Calculated properties

| Compound | Functional | Remark | Vibrational thermal conductivity at 300 K [W/(m K)] |
|---|---|---|---|
| Co85Hf15 metallic glass | DFT (r2SCAN) | a learned potential made the glass; this method failed its lab check | 0.69 |
| B26Fe62Nb12 metallic glass | DFT (r2SCAN) | a learned potential made the glass; this method failed its lab check | 0.82 |
| Co34Fe53Zr13 metallic glass | DFT (r2SCAN) | a learned potential made the glass; some cells are partly ordered; this method failed its lab check | 0.83 |
| Co9Fe71Si6Zr14 metallic glass | DFT (r2SCAN) | a learned potential made the glass; some cells are partly ordered; this method failed its lab check | 0.82 |
| Fe73Nb14Ta13 metallic glass | DFT (r2SCAN) | a learned potential made the glass; some cells are partly ordered; this method failed its lab check | 0.65 |
| amorphous Co68Ta20W12 | DFT (r2SCAN) | a learned potential made the glass; some cells are partly ordered; this method failed its lab check | 0.57 |
| B28Fe60Ni12 metallic glass | DFT (r2SCAN) | a learned potential made the glass; this method failed its lab check | 0.90 |
| B12Fe81Ni7 metallic glass | DFT (r2SCAN) | a learned potential made the glass; this method failed its lab check | 0.98 |
| B19C6Co75 metallic glass | DFT (r2SCAN) | a learned potential made the glass; this method failed its lab check | 0.86 |
| B10Cr32Fe58 metallic glass | DFT (r2SCAN) | a learned potential made the glass; this method failed its lab check | 0.94 |
| Co23Fe66P11 metallic glass | DFT (r2SCAN) | a learned potential made the glass; some cells are partly ordered; this method failed its lab check | 0.96 |
| B17Co62Fe14Ni7 metallic glass | DFT (r2SCAN) | a learned potential made the glass; this method failed its lab check | 1 |
| B13Fe77Mo10 metallic glass | DFT (r2SCAN) | a learned potential made the glass; this method failed its lab check | 0.89 |
| amorphous Co80P20 | DFT (r2SCAN) | a learned potential made the glass; this method failed its lab check | 0.86 |
| B5Co73Ge13Zr9 metallic glass | DFT (r2SCAN) | a learned potential made the glass; this method failed its lab check | 0.84 |
| amorphous Fe87P13 | DFT (r2SCAN) | a learned potential made the glass; this method failed its lab check | 0.91 |
| B13Cr9Fe78 metallic glass | DFT (r2SCAN) | a learned potential made the glass; this method failed its lab check | 0.96 |
| B24Fe56Ti20 metallic glass | DFT (r2SCAN) | a learned potential made the glass; this method failed its lab check | 0.86 |
| Co60Fe18Y22 metallic glass | DFT (r2SCAN) | a learned potential made the glass; this method failed its lab check | 0.66 |
| B11Cr16Fe73 metallic glass | DFT (r2SCAN) | a learned potential made the glass; this method failed its lab check | 0.95 |
| B28Co52Cr20 metallic glass | DFT (r2SCAN) | a learned potential made the glass; this method failed its lab check | 0.89 |
| Fe56Nb16P12Si16 metallic glass | DFT (r2SCAN) | a learned potential made the glass; this method failed its lab check | 0.69 |
| B20Fe67Hf13 metallic glass | DFT (r2SCAN) | a learned potential made the glass; this method failed its lab check | 0.61 |
| amorphous Fe56B35Ga9 | DFT (r2SCAN) | a learned potential made the glass; this method failed its lab check | 0.72 |
| B16Fe65P19 metallic glass | DFT (r2SCAN) | a learned potential made the glass; this method failed its lab check | 0.78 |
| amorphous Co56B31W13 | DFT (r2SCAN) | a learned potential made the glass; this method failed its lab check | 0.66 |
| B20Co31Cr10Fe39 metallic glass | DFT (r2SCAN) | a learned potential made the glass; this method failed its lab check | 0.89 |
| Co81Hf10Ta9 metallic glass | DFT (r2SCAN) | a learned potential made the glass; some cells are partly ordered; this method failed its lab check | 0.62 |
| amorphous Co59B30Fe11 | DFT (r2SCAN) | a learned potential made the glass; this method failed its lab check | 0.95 |
| Fe74Sn26 metallic glass | DFT (r2SCAN) | a learned potential made the glass; some cells are partly ordered; this method failed its lab check | 0.58 |
| B22Ni78 metallic glass | DFT (r2SCAN) | a learned potential made the glass; this method failed its lab check | 0.99 |
| Co56Fe12Hf18P14 metallic glass | DFT (r2SCAN) | a learned potential made the glass; this method failed its lab check | 0.61 |